Computed values

[DFT (r2SCAN)] amorphous In-Ga-Zn-O (In:Ga:Zn = 3:2:1), O atom (bonded to 1 In, 1 Ga and 2 Zn at 1.90 to 2.11 Å), sample 6, generated by quenching, no defect introduced (remark: such values missed their lab check; a learned potential made the glass): quadrupole coupling C_Q of ¹⁷O = 2.62 MHz, field-gradient asymmetry η = 0.53
[hybrid DFT (HSE06)] V_N–2H complex near the Si2N2O/Si(001) interface, depth in Si = 0.2 Å, relative to interface 1 (remark: one site in one model; the defect moves or rebonds away from this site; the passivant doesn't stay bonded at the defect; not checked against measurements): binding energy (positive if bound) relative to 2 free H atoms (charge +1 before and after) = 5.16 eV, binding energy (positive if bound) relative to 2 free H atoms (Fermi level at the VBM of Si) = 5.16 eV, binding energy (positive if bound) relative to 2 free H atoms (Fermi level at mid-gap of Si) = 5.16 eV
[PBEsol on r²SCAN geometries] Co interstitial in a-GeSe, q = +1, mean over supercells (remark: not checked against measurements; a learned potential made the glass; charge or spin leaves the guest in some cells; an electronic state is unsure): barrier to migrate 10 Å from its lowest site = 1.73 eV
[r²SCAN with HSE06 band edges] cubic Al3 As4 In1 (P-43m, No. 215), C_i, ordered alloy, at the chemical-potential limit that minimizes the defect formation energy, μ_C = 0 eV referenced to the element (remark: a lower state may be missing; the defect may not keep this charge in a larger cell; not checked against measurements): formation energy with Fermi level at valence band top (charge +3) = 4.42 eV
[DFT-PBEsol] otherwise H-covered Si(110), band of the Si-Cl stretch of Cl bonded to Si (mixed with the motion of the slab's own bonds; one mode per cell) at the reacting site after the step SiCl4(g) → SiCl3* + Cl* (at two bonded surface atoms (bare Si and bare Si)), 1.3 nm² cell (remark: not checked against measurements; the product may have lower forms; rough, from few k-points): infrared intensity (per cell, summed over both in-plane directions) = 71 km/mol
[HSE06-D3(BJ)//r²SCAN+rVV10] H-terminated Ge(111) (one H per surface Ge atom), etch step (*Ge)GeF3 + HCl(g) → *GeH + GeClF3(g) (HCl breaking the last Ge-Ge back bond; once the site has reacted with 2 HF), periodic slab with a lateral area of 1.25 nm² (remark: r2SCAN+rVV10 missed its lab check on barriers; its electronic state is in doubt): activation barrier (from the adsorbed state) = 2.14 eV, transition-state energy (relative to the separated reactants) = 1.80 eV
[HISS] interstitial-type O defect near the boundary of non-crystalline HfO2 on non-crystalline Al2O3, at a depth of 5.8 Å in amorphous HfO2 from interface 1, bonded to 3 Hf + 1 O for q = +2 and to 4 Hf for q = -2 (remark: one site in one model; a metastable level in HSE06; includes a wider rearrangement of the stack; the defect moves or rebonds away from this site; not converged with the cell's size; its depth differs with its charge; the same calculation in HSE06 missed its lab check): transition level above valence band of amorphous HfO2 (0/-1) = 2.32 eV, transition level above valence band of amorphous HfO2 (-1/-2) = 1.41 eV
[r²SCAN+rVV10] glassy GeSe, reaction Ge-Se + NH3 → Ge-NH2 + H-Se of one molecule with one Ge-Se bond, for one 2.51 Å Ge–Se bond selected for low product energy, attacked Ge coordinated by 3 Se, leaving Se by 2 Ge, Ge–Se–Ge angle 101° (remark: a learned potential made the glass): zero-point correction to the energy of the molecule beside the bond before it reacts (relative to the free gas and the empty glass) = 0.12 eV
[r²SCAN+rVV10 on rescaled r²SCAN geometries] hexagonal molybdenum phosphide (P-6m2, No. 187), O_i, most stable position, O coordination: 3 Mo + 6 P, O source: O2(g) (remark: not checked against measurements): solution energy (without zero-point energy) = 0.14 eV, solution energy (with zero-point energy from r2SCAN) = 0.18 eV
[ωB97M-V/SMD//B3LYP-D4] aqueous-phase reaction of H2O with GeH2(GeH3)-GeH3 (Ge cluster model) that breaks the Ge-Ge bond, 1 extra explicit H2O, pure water, direct path, no adduct (remark: this method missed its lab check; the change with temperature is unreliable; a lower path may exist; ωB97M-V's barriers for Ge and SiGe are far above those from measured etch rates): Gibbs energy barrier at 80 °C (largest rise from the reactants or any minimum reached first) = 198.3 kJ/mol, log10 of the Eyring rate per bond in s⁻¹ (80 °C, in pure water) = -16.5, Gibbs energy barrier at 160 °C (largest rise from the reactants or any minimum reached first) = 208.2 kJ/mol, log10 of the Eyring rate per bond in s⁻¹ (160 °C, in pure water) = -12.2
[ωB97M-V/SMD//B3LYP-D4] aqueous cleavage of the Si-N bond of Si(SiH3)2(NH2)-NHSiH3 (a cluster model of silicon-rich nitride) by F⁻, plus 3 explicit H2O, etchant conc. 1 M, proceeding associatively (remark: this method missed its lab check): electronic energy of the reactant complex relative to the separated reactants = -39.6 kJ/mol, electronic energy of the first transition state relative to the separated reactants (Si-F forms) = -39.0 kJ/mol, electronic energy of the first intermediate relative to the separated reactants (adduct) = -47.2 kJ/mol, electronic energy of the second transition state relative to the separated reactants (H transfer) = 2.7 kJ/mol, electronic energy of the second intermediate relative to the separated reactants (adduct) = -3.2 kJ/mol, electronic energy of the product complex relative to the separated reactants = -61.3 kJ/mol
[HISS + transition-state theory with a kT/h prefactor] regular O atom near the interface of SiO2 on the polar faces of 4H-SiC, 0.9 Å into the amorphous SiO2 from interface 1, the Si face, (0001), of 4H-SiC against SiO2, total charge +1, reaction: H in a bond of the channel → H on the interface's O (remark: one path at one site in one model; not checked against measurements): log10 of the zero-point-corrected reverse rate per second (at 125 °C) = -0.9, log10 of the zero-point-corrected reverse rate per second (at 400 °C) = 5.0